| crystal | space group | system | theory | remark | result |
|---|---|---|---|---|---|
| Al adatom on the Al termination of I4/mmm-Al4Ca(112) | - | ideal cut, lowest-energy termination | PBEsol | not checked against measurements | effective energy of formation at 300 °C with respect to the bulk stoichiometric crystal 0.46 eV |
| NbSi2 | P6222 | interstitial Nb | RPBE | not checked against measurements | effective defect formation energy in the stoichiometric compound at 300 °C 5.67 eV |
| Zr adatom on Al-terminated D023 Al3Zr(101) | - | ideal cut, lowest-energy termination | RPBE | not checked against measurements; its lowest form is Zr on Al's site plus Al adatom; may include the magnetism of the slab's underside; uses lower magnetic states in which it wasn't relaxed | effective energy of formation at 300 °C with respect to the bulk stoichiometric crystal 1.51 eV |
| Ir vacancy on the Si-terminated (011) surface of MnP-type IrSi | - | ideal cut, lowest-energy termination | PBEsol | not checked against measurements; the perfect crystal would probably distort at 0 K; the crystal distorts easily, so it may depend on the cell; may not be converged with the cell's size | effective energy of formation at 300 °C with respect to the bulk stoichiometric crystal 1.54 eV |
| Re2Al | I4/mmm | Re vacancy | r2SCAN | this method missed its lab check on diffusion in compounds | effective defect formation energy in the stoichiometric compound at 300 °C 2.65 eV |
| vanadium vacancy on the (11-20)-oriented surface of C40-structured VSi2 terminated by both Si and V atoms | - | ideal cut, lowest-energy termination | PBEsol | not checked against measurements; a lower form of the defect may exist; may include the magnetism of the slab's underside; uses lower magnetic states in which it wasn't relaxed; this ideal face wouldn't be stable in equilibrium | effective energy of formation at 300 °C with respect to the bulk stoichiometric crystal 0.22 eV |
| V_Al on the Al-terminated D0_22 Al3Ti(101) surface | - | ideal cut, lowest-energy termination | RPBE | not checked against measurements; uses lower magnetic states in which it wasn't relaxed | effective energy of formation at 300 °C with respect to the bulk stoichiometric crystal 0.27 eV |
| Si adatom on Ni-terminated δ-Ni2Si(100) | - | ideal cut, lowest-energy termination | RPBE | not checked against measurements | effective energy of formation at 300 °C with respect to the bulk stoichiometric crystal 0.57 eV |
| Al-site vacancy at the Al-terminated surface of the Os2Al3-type Ru2Al3(001) slab | - | ideal cut, lowest-energy termination | PBEsol | not checked against measurements; uses lower magnetic states in which it wasn't relaxed | effective energy of formation at 300 °C with respect to the bulk stoichiometric crystal 1.80 eV |
| the V adatom on Al-terminated D022 Al3V(101) | - | ideal cut, lowest-energy termination | RPBE | not checked against measurements; its lowest form is V on Al's site plus Al adatom; uses lower magnetic states in which it wasn't relaxed; this ideal face wouldn't be stable in equilibrium | effective energy of formation at 300 °C with respect to the bulk stoichiometric crystal 0.24 eV |
| Ti adatom on Al-terminated Cmmm Al2Ti(110) | - | ideal cut, lowest-energy termination, with the a axis shorter than b | RPBE | not checked against measurements; its lowest form is Ti on Al's site plus Al adatom; uses lower magnetic states in which it wasn't relaxed; this ideal face wouldn't be stable in equilibrium | effective energy of formation at 300 °C with respect to the bulk stoichiometric crystal 0.67 eV |
| Al3Pd2 | P-3m1 | palladium-on-aluminum-site plus aluminum monovacancy pair | PBEsol | the same calculation in r2SCAN missed its lab check on diffusion in compounds; its lowest form is 2 × Al vacancy plus Pd interstitial | effective defect formation energy in the stoichiometric compound at 300 °C 4.25 eV |
| Al adatom on Al/Ti-terminated L10 TiAl(101) | - | ideal cut | PBEsol | not checked against measurements; may include the magnetism of the slab's underside; uses lower magnetic states in which it wasn't relaxed | effective energy of formation at 300 °C with respect to the bulk stoichiometric crystal 1.11 eV |
| Si vacancy on Mo/Si-terminated A15 Mo3Si(100) | - | ideal cut, lowest-energy termination | RPBE | not checked against measurements | effective energy of formation at 300 °C with respect to the bulk stoichiometric crystal 2.74 eV |
| Al vacancy on the Al-terminated (201) surface of C2/m Al8Mo3 | - | ideal cut, cell with β = 101° | PBEsol | not checked against measurements; its lowest form is 2 × Al vacancy plus Al adatom; another, rearranged cut of this plane is lower; this ideal face wouldn't be stable in equilibrium | effective energy of formation at 300 °C with respect to the bulk stoichiometric crystal -0.22 eV |
| Al5W | P6322 | Al–W vacancy pair | PBEsol | the same calculation in r2SCAN missed its lab check on diffusion in compounds | effective defect formation energy in the stoichiometric compound at 300 °C 3.22 eV |
| LuSi | Cmcm | Lu-Si divacancy | PBEsol | the same calculation in r2SCAN missed its lab check on diffusion in compounds | effective defect formation energy in the stoichiometric compound at 300 °C 3.76 eV |
| Ta adatom on Al/Ta-terminated D022 Al3Ta(112) | - | ideal cut | r2SCAN | not checked against measurements; its lowest form is Ta on Al's site plus Al adatom; uses lower magnetic states in which it wasn't relaxed | effective energy of formation at 300 °C with respect to the bulk stoichiometric crystal 1.86 eV |
| the Zr adatom on Si/Zr-terminated CrB-type ZrSi(111) | - | ideal cut, lowest-energy termination | r2SCAN | not checked against measurements; uses lower magnetic states in which it wasn't relaxed | effective energy of formation at 300 °C with respect to the bulk stoichiometric crystal 2.75 eV |
| Si2Zr | Cmcm | Si monovacancy | RPBE | the same calculation in r2SCAN missed its lab check on diffusion in compounds | effective defect formation energy in the stoichiometric compound at 300 °C 1.02 eV |
| Al5Mo | R-3c | native Mo interstitial | r2SCAN | not checked against measurements; its lowest form is Mo on Al's site plus Al interstitial | effective defect formation energy in the stoichiometric compound at 300 °C 6.47 eV; pair binding energy (positive means attraction) for Mo on Al's site and Al interstitial 0.55 eV |
| CoSi2 | Fm-3m | native Co interstitial | PBEsol | not checked against measurements | effective defect formation energy in the stoichiometric compound at 300 °C 0.59 eV |
| Si2Ti | Cmcm | native Si interstitial | RPBE | not checked against measurements | effective defect formation energy in the stoichiometric compound at 300 °C 4.03 eV |
| Al3Os2 | I4/mmm | Os–Al vacancy pair | RPBE | the same calculation in r2SCAN missed its lab check on diffusion in compounds; uses lower magnetic states in which it wasn't relaxed | effective defect formation energy in the stoichiometric compound at 300 °C 3.01 eV |
| PdSi | Pnma | Si monovacancy | RPBE | the same calculation in r2SCAN missed its lab check on diffusion in compounds | effective defect formation energy in the stoichiometric compound at 300 °C 0.74 eV |
| HfSi | Pnma | Hf monovacancy | RPBE | the same calculation in r2SCAN missed its lab check on diffusion in compounds | effective defect formation energy in the stoichiometric compound at 300 °C 2.00 eV |
| RuSi | Pm-3m | native Si interstitial | r2SCAN | not checked against measurements | effective defect formation energy in the stoichiometric compound at 300 °C 6.29 eV |
| Al3Zr4 | P6/mmm | Al monovacancy | PBEsol | the same calculation in r2SCAN missed its lab check on diffusion in compounds | effective defect formation energy in the stoichiometric compound at 300 °C 2.05 eV |
| Al3Ni | Pnma | nickel-on-aluminum-site plus aluminum monovacancy pair | PBEsol | the same calculation in r2SCAN missed its lab check on diffusion in compounds; its lowest form is Ni vacancy plus 2 × Ni on Al's site | effective defect formation energy in the stoichiometric compound at 300 °C 2.34 eV |
| NiAl | Pm-3m | Ni on Al's site paired with one Al vacancy | r2SCAN | this method missed its lab check on diffusion in compounds; its lowest form is Ni vacancy plus 2 × Ni on Al's site | effective defect formation energy in the stoichiometric compound at 300 °C 1.87 eV |
| Rh vacancy on Rh-terminated Pnma Rh2Si(100) | - | ideal cut, lowest-energy termination | PBEsol | not checked against measurements; a lower form of the defect may exist | effective energy of formation at 300 °C with respect to the bulk stoichiometric crystal 0.24 eV |
| NiSi2 | Fm-3m | Si vacancy | PBEsol | the same calculation in r2SCAN missed its lab check on diffusion in compounds; which defect holds an off-stoichiometry is unsure | effective defect formation energy in the stoichiometric compound at 300 °C 0.75 eV |